First-principles data

formula & space group & method & result \\
\hline
LaYCuGa & No. 216 & r2SCAN & volume-normalized absorption cross section of a small nanosphere in water (400–700 nm) 16 μm²/μm³; volume-normalized absorption cross section of a small nanosphere in water (700–1350 nm) 5.6 μm²/μm³ \\
NaCaGeBr$_{5}$ & No. 15 & r²SCAN+rVV10 & conduction-band effective mass at 7° from the c axis 0.87 m_e; CB effective mass m$_{e}$* at 7° from the a* direction 2.2 m_e; electron effective mass m$_{e}$* along the b direction 2.8 m_e \\